Calculated properties

MoO2Cl adsorbed on Mo(110) precovered with 8.0 O per nm², 1.12 nm² cell | optB88-vdW//rev-vdW-DF2 (remark: the same calculation in rev-vdW-DF2 missed its lab check on clean surfaces; the layer rearranges into a higher form than its reference, and a lower one may exist; an adsorbed state may be short-lived) | change in E_ads with respect to the pristine surface (positive = less strongly bound) 1.34 eV